DFT (r2SCAN) run on RuTi in Pm-3m, vacancy-mediated Au diffusion, on Ru's site, paired with a vacancy of Ru (remark: this method missed its lab check; an upper bound) finished: activation energy of diffusion at a fixed vacancy concentration = 3.82 eV
DFT (r2SCAN) run on IrSi in Pnma, vacancy-mediated Fe diffusion, on Ir's site, paired with a vacancy of Ir, axes b < a < c (remark: this method missed its lab check; an upper bound) finished: activation energy of diffusion at a fixed vacancy concentration = 2.95 eV